DFT results

Ca3Mn(SO4)2(OH)6·3H2O (P63/mmc) by r2SCAN+U -> net spin moment 0.00 μ_B/atom